{"compound": "InAl7N8", "space_group": "Cm", "system": "Ge on In's site, an ordered alloy", "method": "r2SCAN with HSE06 band edges", "remark": "this method missed its lab check", "highest stable charge [e]": 1, "lowest stable charge [e]": 0.00}